Simulation summary

Compound	System	Method	Remark	Initial-state contribution to the O 1s binding energy shift from the average over O atoms in the defect-free film [eV]	Initial-state oxygen 1s core-electron binding energy minus that of the same atom without the defect [eV]
amorphous 5:1:3 indium-gallium-zinc oxide	O atom (bonded to 2 In and 1 Ga; 1.71 Å from the defect) at interstitial H (charge +1; as a hydroxyl; nearest metals Zn at 2.3 Å, Zn at 2.6 Å, In at 2.6 Å, In at 2.6 Å and Ga at 2.8 Å)	r²SCAN	not checked against measurements; a learned potential made the glass; without the cell's charged background, about 0.2 eV higher per unit of positive charge; with the core hole its sign may differ	0.04	0.20
amorphous In-Zn oxide (In:Zn = 2:1)	O atom (bonded to 4 In; 2.82 Å from the defect) at interstitial H (charge -1; as a hydroxyl; nearest metals Zn at 2.5 Å, Zn at 2.6 Å, In at 2.6 Å, In at 2.6 Å and In at 2.8 Å)	r²SCAN	not checked against measurements; a learned potential made the glass; it may ionize in a larger cell; metals trap two of the electrons, and in HSE06 such forms are almost never as stable as charge +1; includes a lasting rearrangement of the glass; without the cell's charged background, about 0.2 eV higher per unit of positive charge; with the core hole its sign may differ	0.17	-0.21
reduced-density amorphous InGaZnO₄ (ρ = 5.24 g cm⁻³)	O atom (bonded to 3 In and 1 Ga; 2.35 Å from the defect) at an O vacancy (charge +2; the missing O was bonded to 1 In and 2 Ga; nearest metals Ga at 1.9 Å, Ga at 2.2 Å, In at 2.7 Å, Ga at 3.2 Å and Zn at 3.5 Å)	r²SCAN	not checked against measurements; a learned potential made the glass; without the cell's charged background, about 0.2 eV higher per unit of positive charge; with the core hole its sign may differ	0.49	0.49
amorphous 1:1:2 indium-gallium-zinc oxide	O atom (bonded to 1 In, 1 Ga and 1 Zn; 3.11 Å from the defect) at an O vacancy holding two H (charge +2; as one H on metal and a hydroxyl; the missing O was bonded to 1 In, 1 Ga and 2 Zn; nearest metals In at 2.0 Å, Zn at 2.2 Å, Zn at 2.4 Å, Ga at 2.6 Å and Zn at 3.5 Å)	r²SCAN	not checked against measurements; a learned potential made the glass; includes a lasting rearrangement of the glass; without the cell's charged background, about 0.2 eV higher per unit of positive charge; with the core hole its sign may differ	0.32	-0.04
amorphous In-Ga-Zn oxide (In:Ga:Zn = 1:3:2)	O atom (bonded to 1 In, 1 Ga and 1 Zn; 3.14 Å from the defect) at an O vacancy (charge 0; the missing O was bonded to 1 In, 1 Ga and 1 Zn; nearest metals Ga at 1.4 Å, Zn at 1.6 Å, In at 2.4 Å, Ga at 3.1 Å and In at 3.4 Å)	r²SCAN	not checked against measurements; a learned potential made the glass; with the core hole its sign may differ	-0.15	0.35
amorphous 3:1:2 indium-gallium-zinc oxide	O atom (bonded to 2 In and 1 Zn; 3.77 Å from the defect) at interstitial H (charge -1; as H on metal; nearest metals Zn at 1.7 Å, Ga at 1.8 Å, In at 2.6 Å, Ga at 3.2 Å and Zn at 3.2 Å)	r²SCAN	not checked against measurements; a learned potential made the glass; usually not the lowest form at this charge; without the cell's charged background, about 0.2 eV higher per unit of positive charge; with the core hole its sign may differ	-0.28	-0.31
amorphous In-Ga-Zn oxide (In:Ga:Zn = 2:1:1)	O atom (bonded to 3 In; 2.70 Å from the defect) at interstitial H (charge -1; as a hydroxyl; nearest metals Ga at 2.4 Å, Ga at 2.7 Å, In at 2.7 Å, Ga at 2.8 Å and Ga at 3.1 Å)	r²SCAN	not checked against measurements; a learned potential made the glass; the structure isn't a minimum in HSE06; it may ionize in a larger cell; metals trap two of the electrons, and in HSE06 such forms are almost never as stable as charge +1; without the cell's charged background, about 0.2 eV higher per unit of positive charge; with the core hole its sign may differ	-0.47	-0.16
a-InZnO (In:Zn = 1:1)	O atom (bonded to 4 In; 3.31 Å from the defect) at interstitial H (charge -1; as a hydroxyl; nearest metals In at 2.3 Å, In at 2.7 Å, Zn at 2.8 Å, In at 2.8 Å and Zn at 3.0 Å)	r²SCAN	not checked against measurements; a learned potential made the glass; it may ionize in a larger cell; metals trap two of the electrons, and in HSE06 such forms are almost never as stable as charge +1; includes a lasting rearrangement of the glass; without the cell's charged background, about 0.2 eV higher per unit of positive charge; with the core hole its sign may differ	0.48	-0.16
a-InGaO (In:Ga = 1:1)	O atom (bonded to 1 In and 2 Ga; 3.97 Å from the defect) at interstitial H (charge -1; as a hydroxyl; nearest metals In at 2.7 Å, In at 2.7 Å, Ga at 2.9 Å, In at 3.0 Å and In at 3.0 Å)	r²SCAN	not checked against measurements; a learned potential made the glass; metals trap two of the electrons, and in HSE06 such forms are almost never as stable as charge +1; without the cell's charged background, about 0.2 eV higher per unit of positive charge; with the core hole its sign may differ	0.31	-0.10
a-InZnO (In:Zn = 5:1)	O atom (bonded to 3 In and 1 Zn; 3.29 Å from the defect) at an O vacancy (charge +2; the missing O was bonded to 4 In; nearest metals In at 2.1 Å, In at 2.2 Å, In at 2.3 Å, In at 2.3 Å and In at 3.4 Å)	r²SCAN	not checked against measurements; a learned potential made the glass; includes a lasting rearrangement of the glass; without the cell's charged background, about 0.2 eV higher per unit of positive charge; with the core hole its sign may differ	0.00	-0.31
a-InGaO (In:Ga = 1:2)	O atom (bonded to 2 In and 2 Ga; 3.55 Å from the defect) at an O vacancy (charge 0; the missing O was bonded to 1 In and 2 Ga; nearest metals Ga at 1.4 Å, Ga at 2.0 Å, In at 2.1 Å, Ga at 3.4 Å and Ga at 3.4 Å)	r²SCAN	not checked against measurements; a learned potential made the glass; with the core hole its sign may differ	0.28	-0.12
a-InGaO (In:Ga = 3:1)	O atom (bonded to 3 In; to 4 In without the defect; 3.43 Å from the defect) at an O vacancy (charge 0; the missing O was bonded to 1 In and 2 Ga; nearest metals Ga at 1.5 Å, In at 1.9 Å, Ga at 2.4 Å, Ga at 2.7 Å and Ga at 3.5 Å)	r²SCAN	not checked against measurements; a learned potential made the glass; with the core hole its sign may differ	-0.39	-0.17
amorphous Ga2O3	O atom (bonded to 3 Ga; 2.43 Å from the defect) at an O vacancy holding one H (charge +1; as H on metal; the missing O was bonded to 4 Ga; nearest metals Ga at 1.8 Å, Ga at 2.1 Å, Ga at 2.2 Å, Ga at 2.3 Å and Ga at 3.4 Å)	r²SCAN	not checked against measurements; a learned potential made the glass; without the cell's charged background, about 0.2 eV higher per unit of positive charge; with the core hole its sign may differ	0.19	0.47
a-InGaO (In:Ga = 2:1)	O atom (bonded to 2 In and 1 Ga; 3.78 Å from the defect) at an O vacancy (charge 0; the missing O was bonded to 2 In and 1 Ga; nearest metals In at 1.5 Å, In at 1.8 Å, Ga at 1.9 Å, Ga at 3.5 Å and In at 3.6 Å)	r²SCAN	not checked against measurements; a learned potential made the glass; with the core hole its sign may differ	-0.23	-0.09
amorphous In-Zn oxide (In:Zn = 1:2)	O atom (bonded to 3 In and 1 Zn; 3.85 Å from the defect) at an O vacancy holding one H (charge +1; as H on metal; the missing O was bonded to 3 In and 1 Zn; nearest metals Zn at 2.1 Å, In at 2.1 Å, In at 2.6 Å, In at 3.1 Å and In at 3.2 Å)	r²SCAN	not checked against measurements; a learned potential made the glass; without the cell's charged background, about 0.2 eV higher per unit of positive charge; with the core hole its sign may differ	-0.17	0.03
amorphous 1:1:4 indium-gallium-zinc oxide	O atom (bonded to 1 In, 1 Ga and 2 Zn; 3.23 Å from the defect) at an O vacancy (charge +2; the missing O was bonded to 4 Zn; nearest metals Zn at 2.0 Å, Zn at 2.1 Å, Zn at 2.2 Å, Zn at 2.8 Å and Zn at 3.3 Å)	r²SCAN	not checked against measurements; a learned potential made the glass; without the cell's charged background, about 0.2 eV higher per unit of positive charge; with the core hole its sign may differ	0.21	0.11
a-InZnO (In:Zn = 1:3)	O atom (bonded to 2 In and 2 Zn; 3.74 Å from the defect) at interstitial H (charge +1; as a hydroxyl; nearest metals Zn at 2.1 Å, Zn at 2.4 Å, In at 2.6 Å, In at 2.7 Å and Zn at 2.7 Å)	r²SCAN	not checked against measurements; a learned potential made the glass; includes a lasting rearrangement of the glass; without the cell's charged background, about 0.2 eV higher per unit of positive charge; with the core hole its sign may differ	-0.54	0.06
a-InGaO (In:Ga = 1:5)	O atom (bonded to 1 In and 2 Ga; to 2 In and 2 Ga without the defect; 2.98 Å from the defect) at an O vacancy (charge +2; the missing O was bonded to 2 In and 2 Ga; nearest metals Ga at 2.0 Å, In at 2.4 Å, In at 3.0 Å, Ga at 3.1 Å and In at 3.3 Å)	r²SCAN	not checked against measurements; a learned potential made the glass; includes a lasting rearrangement of the glass; without the cell's charged background, about 0.2 eV higher per unit of positive charge; with the core hole its sign may differ	0.25	0.22